A (100) slab of Y$_{2}$RhSi$_{2}$ (yttrium rhodium silicide) (film thickness ~13 Å, plane indexed on the ordered lattice) was studied in N12, where its DOS near E$_{F}$ (about ±0.2 eV) equals 0.678 states/eV per atom.

Within DFT-PBEsol, a neutral In vacancy in Ta$_{2}$NbIn$_{2}$S$_{6}$ (tantalum niobium indium sulfide) [C2, no. 5] (33-atom simulation cell) is found to have a DOS near E$_{F}$ (about ±0.4 eV) of 0.353 states/eV per atom.

Within DFT-r2SCAN, a (100) slab of SrZn$_{2}$Sn$_{2}$ intermetallic [P2$_{1}$/m, no. 11] (14.0 Å thin film) is found to have a mean nearest-neighbour distance of 2.839 Å, an extent of the slab's atomic coordinates along the surface normal of 11.90 Å and a minimum nearest-neighbour distance of 2.615 Å.

Sc$_{6}$CrTe$_{2}$ (scandium chromium telluride) [P$\bar{6}$2m, no. 189] was studied in TM, where its DOS near E$_{F}$ (about ±0.4 eV) equals 0.777 states/eV per atom.

When Cu3AsSe4 (I-42m) is measured, the shear modulus is 25.2 GPa (298 K, ultrasound) and the Young's modulus is 70 GPa (298 K). Within SevenNet-0 (machine-learned potential), Cu$_{3}$AsSe$_{4}$ [P$\bar{4}$3m, no. 215] is found to have a G$_{H}$ of 8.36 GPa, a VRH Young's modulus of 23.88 GPa, a C$_{11}$ of 63.68 GPa, a C$_{12}$ of 52.01 GPa, a C$_{44}$ of 10.64 GPa and a Poisson's ratio ν$_{H}$ in the Hill approximation of 0.429.

Within DFT-HSE06, Ge at the In position (next to 3 Cu, 6 In and 2 Ni) in NiCuIn$_{3}$ intermetallic [P3m1, no. 156] (1-in-18 replacement) is found to have a substitutional energy of 0.58 eV.

Within r²SCAN+D3(BJ), P substituting for Se (site 7 of 7) in HfZr4Se7Te3 [P3m1] (1 in 21) is found to have an a of 3.829 Å, a c-axis lattice parameter of 31.62 Å, a mean dopant–neighbour distance over the 3 closest atoms of 2.554 Å and a change in average atomic volume of -1.018 %.

Within DFT-PBEsol, Sc substituting for Nb in B-Nb2O5 [C2/c] (1 in 8) is found to have a net spin magnetic moment per cell of 1.979 Bohr magnetons and a largest local magnetic moment (spin contribution) of 0.644 Bohr magnetons.

BaCuSi2P3 [P21/m] was studied in DFT-HSE06, where its theoretical widest band gap in the vicinity of the Fermi level equals 1.154 eV and its theoretical electronic gap between occupied and empty levels equals 1.154 eV.

Mg$_{2}$Au$_{9}$ intermetallic [C2/m, no. 12] was studied in DFT-r2SCAN, where its a equals 14.87 Å, its b-axis lattice constant equals 4.095 Å, its c-axis lattice parameter equals 6.520 Å, its density ρ equals 15.84 g cm⁻³, its mean nearest-neighbour distance equals 2.863 Å and its lattice angle β of the conventional cell equals 105.8 °.

Hf4Se7Te [P3m1] was studied in r²SCAN+D3(BJ), where its a equals 3.774 Å and its c-axis lattice parameter equals 25.18 Å.

Within SevenNet-l3i5 (machine-learned potential), a neutral O vacancy (next to 4 La) in La$_{3}$Y$_{2}$LuO$_{9}$ (lanthanum yttrium lutetium oxide) [P3m1, no. 156] (45-atom supercell, referenced to the pure elements) is found to have a defect formation energy of 6.00 eV.

LaNi$_{2}$Ga intermetallic [R$\bar{3}$m, no. 166] was studied in SevenNet-l3i5 (machine-learned potential), where its E$_{f}$ equals -0.54 eV atom⁻¹.

Cd$_{2}$Hg$_{3}$S$_{3}$Se$_{2}$(010) surface [Imm2, no. 44] (4.2 Å thin film) was studied in r²SCAN+D3(BJ)-ATM, where its ionisation energy equals 5.74 eV.

Within DFT-HSE06, AgCuF6 [R-3] is found to have a theoretical band gap of 2.40 eV.

V$_{6}$IrGe (vanadium iridium germanide) [Pm$\bar{3}$, no. 200] was studied in DFT-r2SCAN, where its DOS near E$_{F}$ (about ±0.4 eV) equals 0.947 states/eV per atom.

Within DFT-PBEsol, Mg$_{2}$SeTe(11$\bar{2}$0) surface [P3m1, no. 156] (11.0 Å thin film) is found to have a theoretical lowest direct bandgap of 2.396 eV.

Within r²SCAN+SOC, Pd substituting for Au in La6Ir2CoAu [R3] (1 in 4) is found to have a substitutional energy of 0.02 eV.

A neutral Sn vacancy (site 1 of 4) in Y$_{3}$Sn$_{7}$ intermetallic [Cmmm, no. 65] (30-atom simulation cell) was studied in DFT-r2SCAN, where its DOS near E$_{F}$ (about ±0.4 eV) equals 0.364 states/eV per atom.

In the lab, Mn3Ge (D0_19, P63/mmc) shows an ordered moment of 2.4 μB (for Mn, 77 K, composition Mn3.4Ge). Mn$_{3}$Ge (manganese germanide) [R$\bar{3}$m, no. 166] was studied in DFT-PBEsol, where its C$_{44}$ equals 140.8 GPa, its largest local magnetic moment (spin contribution) equals 1.684 Bohr magnetons, its Poisson's ratio ν$_{H}$ in the Hill approximation equals 0.354, its longitudinal wave velocity of the polycrystalline aggregate equals 6.025 km s⁻¹, its shear sound speed (polycrystalline) equals 2.865 km s⁻¹ and its Θ$_{D}$ (elastic) equals 423.9 K.

A sheet of HfSeH2 [R-3m] (1 layer) was studied in r²SCAN+rVV10, where its ionisation energy equals 5.84 eV.

Within MACE-MPA-0 (machine-learned potential), Ti3CuAl2 [P2/m] is found to have a G$_{H}$ of 55.91 GPa, a VRH Young's modulus of 144.7 GPa, a Poisson's ratio ν$_{H}$ in the Hill approximation of 0.294, a longitudinal wave velocity of the polycrystalline aggregate of 6.424 km s⁻¹, a shear sound speed (polycrystalline) of 3.470 km s⁻¹ and a Θ$_{D}$ (elastic) of 461.9 K.

Within DFT-HSE06, a neutral S vacancy (next to 1 Cu, 1 Ge and 2 Ir) in CuIrGeS$_{4}$ [Imma, no. 74] (28-atom supercell, referenced to the pure elements) (remark: doubtful: it includes the strain energy of another functional's geometry) is found to have a defect formation energy of 3.40 eV.

A neutral Ir vacancy (next to 8 Co and 4 Rh) in Ir2RhCo4Ni [P4/mmm] (32-atom cell, from the pure elements) was studied in MACE-MPA-0 (machine-learned potential), where its defect formation energy equals 1.70 eV.